{"formula": "Be3TaN3", "sg": "P-6m2", "xc": "HSE06", "computed Eg^dir [eV]": 2.57, "computed E_gap with SO coupling [eV]": 2.01}
{"formula": "KMg2V4Si8O24", "sg": "C2/m", "xc": "r2SCAN", "V/N [A^3/atom]": 12}
{"formula": "(001)-oriented InHg₂Au₂Pd₉Sb₂ surface", "sg": "#38", "xc": "RPBE", "RPBE ΔE_ads(*O) [eV]": 2.73, "RPBE Ead(OOH) [eV]": 4.31, "DFT-RPBE adsorption energy of atomic oxygen minus that of OOH [eV]": -1.58}
{"formula": "NbMo₅Si₂ (niobium molybdenum silicide)", "sg": "#115", "xc": "r2SCAN", "computed band gap [eV]": 0.0}
{"formula": "TbPdTl intermetallic", "sg": "#189", "case": "(303̄2) face", "xc": "r2SCAN", "E_vac − EF [eV]": 3.6}
{"formula": "Au₅Bi₂Sb₄ (gold bismuth antimonide)", "sg": "#164", "xc": "LDA", "mass density [g/cm^3]": 12.02, "signed distance to the hull of all other phases (positive above) [meV atom⁻¹]": 33, "Fermi-level density of states [per eV per atom]": 0.42}
{"formula": "ordered Mg₀.₅Cd₀.₅S", "sg": "#155", "xc": "HSE06", "total magnetic moment per atom [μB/atom]": 0.0}
{"formula": "NiGaSn intermetallic", "sg": "#216", "xc": "r2SCAN", "formation energy per atom [eV atom⁻¹]": -0.2}